Compound; Symmetry; System; Theory; Result
Ca3P6O6N8; No. 147; electrons; HSE06 + SOC; "highest power factor over relaxation time (with a coefficient of at least 100 microvolt per K, 300 K) 3.3 ×10¹⁰ W/(m K² s); highest power factor over relaxation time (with a coefficient of at least 100 microvolt per K, 600 K) 11 ×10¹⁰ W/(m K² s)"
MgZr2O5; Cmcm; electrons; r2SCAN + SOC; "highest power factor over relaxation time (300 K) 7.5 ×10¹⁰ W/(m K² s); highest power factor over relaxation time (600 K) 18 ×10¹⁰ W/(m K² s); highest power factor over relaxation time (900 K) 25 ×10¹⁰ W/(m K² s)"
Mg2Pt3O8; No. 12; holes; HSE06 + SOC; "highest power factor over relaxation time (300 K) 11 ×10¹⁰ W/(m K² s); highest power factor over relaxation time (600 K) 21 ×10¹⁰ W/(m K² s); highest power factor over relaxation time (900 K) 26 ×10¹⁰ W/(m K² s)"
CsNdTe2; No. 166; electrons; hybrid DFT (HSE06); "highest power factor over relaxation time (300 K) 12 ×10¹⁰ W/(m K² s); highest power factor over relaxation time (600 K) 33 ×10¹⁰ W/(m K² s); highest power factor over relaxation time (900 K) 58 ×10¹⁰ W/(m K² s)"